{"formula": "zinc blende carborundum", "case": "Zn_C center, defect charge +1, spin moment 3 μ_B, phonon-electron scattering not included", "xc": "HSE06 (partly with r2SCAN force constants) + T-matrix and Boltzmann transport", "remark": "the same calculation in r2SCAN missed its lab check on dopants that give free carriers; the defect's scattering is probably a little low; leaves out scattering by the defect's spin or reorientation; may not be converged in the phonon mesh; rough, as it's largely extrapolated to long waves; from a small supercell, whose images affect the defect strongly", "lattice thermal conductivity at 300 K (1e21 defects/cm³) [W/(m K)]": 78.1}